[harmonic transition-state theory on optB88-vdW//rev-vdW-DF2] the reaction Co(iPr-amd)2* → Co(CH3CH(CH3)NC(CH3)NC(CH3)CH3)(iPr-amd)* + H* on Co/Si-terminated CoSi(100) precovered with 10.2 H per nm², 1.56 nm² cell, iPr-amd: N,N'-diisopropylacetamidinate (remark: the same calculation in rev-vdW-DF2 missed its lab check on clean surfaces' barriers; close to its periodic image, so may depend on the cell's size; the barrier may be far too high, as the path may not begin at the reactant's lowest pose; may be too fast, as any rise to the separated fragments isn't counted): log10(kf/s⁻¹) at 200 °C = 5.2, log10(kf/s⁻¹) at 300 °C = 6.5, log10(kf/s⁻¹) at 400 °C = 7.5
[harmonic transition-state theory on RPBE//rev-vdW-DF2] BF* + * → B* + F* on Rh(100), with * a surface site: log10(kf/s⁻¹) at 200 °C = -6.1, log10(kf/s⁻¹) at 300 °C = -2.8, log10(kf/s⁻¹) at 400 °C = -0.5, log10 kb (s⁻¹ per site, unit coverages) at 300 °C = 6.5
[harmonic transition-state theory on rev-vdW-DF2] reaction SiH2Cl2* → SiH2Cl* + Cl* on Si-terminated MnP-type RhSi(011) (axes b < a < c) precovered with 8.8 Cl per nm², cell cross-section 1.58 nm^2 (remark: this method missed its lab check on clean surfaces' barriers): log10(kf/s⁻¹) at 200 °C = -5.9, log10(kf/s⁻¹) at 300 °C = -2.8, log10(kf/s⁻¹) at 400 °C = -0.7, log10 of the probability of reaction per impinging gas molecule at 300 °C, provided the layer does not block it = -16.4
[harmonic transition-state theory on optB88-vdW//rev-vdW-DF2] reaction H2* + Cl* → HCl* + H* on Al-terminated RuAl(100) precovered with 5.6 Cl per nm², cell cross-section 1.07 nm^2 (remark: the same calculation in rev-vdW-DF2 missed its lab check on clean surfaces' barriers; the search may have missed a lower arrangement of the layer): log10 of the site-normalized forward rate constant in s⁻¹ at unit coverages, 200 °C = 0.5, log10 of the site-normalized forward rate constant in s⁻¹ at unit coverages, 300 °C = 2.6, log10 of the site-normalized forward rate constant in s⁻¹ at unit coverages, 400 °C = 4.0